First-principles data

Within r²SCAN, an H atom (neighbours Ga at 1.56 Å (which has 4 O); nearest O at 2.51 and 2.62 Å) at interstitial H (charge -1; as H on metal; nearest metals Ga at 1.6 Å, Zn at 2.5 Å, Ga at 2.7 Å, In at 2.9 Å and In at 3.3 Å) in amorphous oxide with a metal composition of In:Ga:Zn = 1:4:1 (remark: such values missed their lab check, which had only other elements; a learned potential made the glass; usually not the lowest form at this charge) is found to have a quadrupolar coupling C_Q(²H) of 0.074 MHz and an EFG tensor asymmetry of 0.07.
Within r²SCAN, an H atom (of a hydroxyl; nearest O at 1.024 and 1.54 Å; its O has Zn at 1.97 Å (which has 3 O), In at 2.15 Å (6 O), In at 2.35 Å (5 O)) at an O vacancy holding two H (charge +2; as one H on metal and a hydroxyl; the missing O was bonded to 1 In, 1 Ga and 2 Zn; nearest metals Zn at 1.7 Å, Ga at 2.0 Å, Zn at 2.1 Å, In at 3.0 Å and Ga at 3.4 Å) in amorphous oxide with a metal composition of In:Ga:Zn = 3:1:2 (remark: such values missed their lab check, which had only other elements; a learned potential made the glass; includes a lasting rearrangement of the glass) is found to have a quadrupolar coupling C_Q(²H) of 0.140 MHz and an EFG tensor asymmetry of 0.06.
Within r²SCAN, an H atom (neighbours In at 1.81 Å (which has 4 O), In at 2.06 Å (5 O); nearest O at 2.66 and 2.74 Å) at interstitial H (charge -1; as H on metal; nearest metals In at 1.8 Å, In at 2.1 Å, Zn at 2.9 Å, In at 3.4 Å and In at 3.5 Å) in low-density amorphous InGaZnO4 (5.53 g/cm³) (remark: such values missed their lab check, which had only other elements; a learned potential made the glass; usually not the lowest form at this charge) is found to have a quadrupolar coupling C_Q(²H) of 0.061 MHz and an EFG tensor asymmetry of 0.24.
An H atom (neighbours In at 1.80 Å (which has 4 O), In at 2.36 Å (5 O); nearest O at 2.52 and 2.80 Å) at an O vacancy holding one H (charge +1; as H on metal; the missing O was bonded to 2 In, 1 Ga and 1 Zn; nearest metals In at 2.1 Å, Ga at 2.1 Å, In at 2.2 Å, Zn at 2.4 Å and Zn at 3.4 Å) in amorphous In-Ga-Zn oxide (In:Ga:Zn = 4:1:1) was studied in LAK on r2SCAN geometries (remark: such values missed their lab check, which had only other elements; a learned potential made the glass), where its quadrupolar coupling C_Q(²H) equals 0.052 MHz and its EFG tensor asymmetry equals 0.10.
An H atom (of a hydroxyl; nearest O at 0.966 and 2.61 Å; its O has Ga at 1.88 Å (which has 4 O), In at 2.15 Å (4 O)) at interstitial H (charge -1; as a hydroxyl; nearest metals Ga at 2.4 Å, In at 2.6 Å, Zn at 2.9 Å, Ga at 3.1 Å and Ga at 3.3 Å) in amorphous In-Ga-Zn oxide (In:Ga:Zn = 1:1:2) was studied in HSE06 on r2SCAN geometries (remark: such values missed their lab check, which had only other elements; a learned potential made the glass; metals trap two of the electrons, and in HSE06 such forms are almost never as stable as charge +1; includes a lasting rearrangement of the glass), where its quadrupolar coupling C_Q(²H) equals 0.301 MHz and its EFG tensor asymmetry equals 0.07.
An H atom (neighbours Zn at 1.72 Å (which has 3 O), In at 1.80 Å (4 O); nearest O at 2.48 and 2.63 Å) at an O vacancy holding two H (charge +2; as one H on metal and a hydroxyl; the missing O was bonded to 1 In, 1 Ga and 2 Zn; nearest metals In at 1.8 Å, Zn at 2.0 Å, Zn at 2.2 Å, Ga at 2.4 Å and Zn at 3.6 Å) in amorphous oxide with a metal composition of In:Ga:Zn = 2:1:1 was studied in HSE06 on r2SCAN geometries (remark: such values missed their lab check, which had only other elements; a learned potential made the glass), where its quadrupolar coupling C_Q(²H) equals 0.087 MHz and its EFG tensor asymmetry equals 0.07.
Within LAK on r2SCAN geometries, an H atom (neighbours In at 1.87 Å (which has 4 O), In at 2.06 Å (4 O), Zn at 2.21 Å (3 O); nearest O at 2.64 and 2.67 Å) at an O vacancy holding one H (charge +1; as H on metal; the missing O was bonded to 2 In and 1 Zn; nearest metals In at 2.0 Å, Zn at 2.1 Å, In at 2.1 Å, Ga at 3.5 Å and In at 3.5 Å) in amorphous oxide with a metal composition of In:Ga:Zn = 4:2:3 (remark: such values missed their lab check, which had only other elements; a learned potential made the glass) is found to have a quadrupolar coupling C_Q(²H) of 0.038 MHz and an EFG tensor asymmetry of 0.77.
An H atom (of a hydroxyl; nearest O at 0.988 and 1.82 Å; its O has Ga at 1.89 Å (which has 3 O), Ga at 1.95 Å (4 O)) at an O vacancy holding two H (charge +2; as one H on metal and a hydroxyl; the missing O was bonded to 1 Ga and 3 Zn; nearest metals Ga at 1.7 Å, Zn at 2.0 Å, Zn at 2.1 Å, Zn at 2.4 Å and Ga at 3.3 Å) in amorphous oxide with a metal composition of In:Ga:Zn = 1:3:6 was studied in LAK on r2SCAN geometries (remark: such values missed their lab check, which had only other elements; a learned potential made the glass; includes a lasting rearrangement of the glass), where its quadrupolar coupling C_Q(²H) equals 0.227 MHz and its EFG tensor asymmetry equals 0.11.
Within r²SCAN, an H atom (of a hydroxyl; nearest O at 1.014 and 1.56 Å; its O has Ga at 1.90 Å (which has 4 O), Ga at 1.91 Å (5 O)) at an O vacancy holding two H (charge +2; as one H on metal and a hydroxyl; the missing O was bonded to 4 Ga; nearest metals Ga at 1.8 Å, Ga at 2.1 Å, Ga at 2.2 Å, Ga at 2.4 Å and Ga at 3.3 Å) in non-crystalline Ga2O3 (remark: such values missed their lab check, which had only other elements; a learned potential made the glass) is found to have a quadrupolar coupling C_Q(²H) of 0.157 MHz and an EFG tensor asymmetry of 0.13.
Within HSE06 on r2SCAN geometries, an H atom (of a hydroxyl; nearest O at 1.044 and 1.42 Å; its O has In at 2.14 Å (which has 6 O), In at 2.17 Å (6 O), In at 2.20 Å (5 O)) at interstitial H (charge +1; as a hydroxyl; nearest metals In at 2.5 Å, In at 2.6 Å, In at 2.7 Å, In at 2.7 Å and In at 2.7 Å) in non-crystalline In2O3 (remark: such values missed their lab check, which had only other elements; a learned potential made the glass) is found to have a quadrupolar coupling C_Q(²H) of 0.107 MHz and an EFG tensor asymmetry of 0.13.
An H atom (of a hydroxyl; nearest O at 0.969 and 2.43 Å; its O has Ga at 2.08 Å (which has 6 O), Ga at 2.09 Å (6 O), In at 2.26 Å (4 O)) at interstitial H (charge -1; as a hydroxyl; nearest metals Ga at 2.3 Å, Ga at 2.5 Å, In at 2.7 Å, Ga at 2.9 Å and In at 3.1 Å) in non-crystalline In-Ga oxide of metal composition In:Ga = 1:2 was studied in LAK on r2SCAN geometries (remark: such values missed their lab check, which had only other elements; a learned potential made the glass; metals trap two of the electrons, and in HSE06 such forms are almost never as stable as charge +1), where its quadrupolar coupling C_Q(²H) equals 0.293 MHz and its EFG tensor asymmetry equals 0.01.
Within r²SCAN, an H atom (neighbours Zn at 1.63 Å (which has 3 O), Zn at 1.82 Å (4 O); nearest O at 2.62 and 2.63 Å) at interstitial H (charge -1; as H on metal; nearest metals Zn at 1.6 Å, Zn at 1.8 Å, In at 2.6 Å, In at 2.8 Å and Zn at 3.2 Å) in non-crystalline In-Zn oxide of metal composition In:Zn = 1:1 (remark: such values missed their lab check, which had only other elements; a learned potential made the glass; usually not the lowest form at this charge; includes a lasting rearrangement of the glass) is found to have a quadrupolar coupling C_Q(²H) of 0.047 MHz and an EFG tensor asymmetry of 0.61.